compound & symmetry & functional & remark & energy of mixing ΔE_mix (reference states: BaScAuTe3 and BaScAuSe3, both in space group P21/m) [meV/atom] \\
\hline
Ba2Sc2Au2TeSe5 & Pm, No. 6 & N12-SX & doubtful: it includes the strain energy of another functional's geometry & 35.97 \\